We ran r2SCAN+rVV10 on the reaction SiMe3(NMe2) → C5H14NSi* + H* (by C-H scission; SiMe3(NMe2) = (dimethylamino)trimethylsilane) on clean Cu(100) surface (1.01 nm² of surface per supercell) and found that its Bader charge of the reacting Cu atom at the transition state is 0.18 e, its Bader charge of the reacting C atom at the transition state is -0.97 e and its Bader charge of the reacting H atom at the transition state is -0.07 e.